Computed values

PBEsol on rescaled r2SCAN geometries predicts that interstitial Cl in WC [P-6m2] (Cl takes a site of C and pushes that atom out, under 1 bar of Cl2, if no compound forms) (remark: not checked against measurements; the small cell strains the interstitial, raising its energy) has a log10 of the chlorine solubility (atoms per host atom) at 100 °C of -115.7, a log10 of the chlorine solubility (atoms per host atom) at 400 °C of -66.2 and a log10 of the chlorine solubility (atoms per host atom) at 800 °C of -43.2.
RPBE on rescaled r2SCAN geometries predicts that the Cl$_{i}$ defect in palladium silicide (Pd$_2$Si) [P$\bar{6}$2m] (under 1 bar of Cl2, if no compound forms) (remark: not checked against measurements) has a log10 of the chlorine solubility (atoms per host atom) at 100 °C of -37.6, a log10 of the chlorine solubility (atoms per host atom) at 400 °C of -22.9 and a log10 of the chlorine solubility (atoms per host atom) at 800 °C of -16.1.
PBEsol on rescaled r2SCAN geometries predicts that interstitial Cl in MoSi2 [I4/mmm] (under 1 bar of Cl2, if no compound forms) (remark: not checked against measurements) has a log10 of the chlorine solubility (atoms per host atom) at 100 °C of -107.3, a log10 of the chlorine solubility (atoms per host atom) at 400 °C of -61.7 and a log10 of the chlorine solubility (atoms per host atom) at 800 °C of -40.4.
RPBE on rescaled r2SCAN geometries gives the Cl$_{i}$ defect in Nb$_4$N$_3$ [I4/mmm] (under 1 bar each of HCl and H2, if no compound forms) (remark: not checked against measurements) a log10 of the chlorine solubility (atoms per host atom) at 100 °C of -60.2, a log10 of the chlorine solubility (atoms per host atom) at 400 °C of -36.0 and a log10 of the chlorine solubility (atoms per host atom) at 800 °C of -24.8.
PBEsol on rescaled r2SCAN geometries gives interstitial Cl in ZrSi2 [Cmcm] (Cl takes a site of Si and pushes that atom out, under 1 bar of Cl2, if no compound forms) (remark: not checked against measurements) a log10 of the chlorine solubility (atoms per host atom) at 100 °C of -56.8, a log10 of the chlorine solubility (atoms per host atom) at 400 °C of -33.4 and a log10 of the chlorine solubility (atoms per host atom) at 800 °C of -22.4.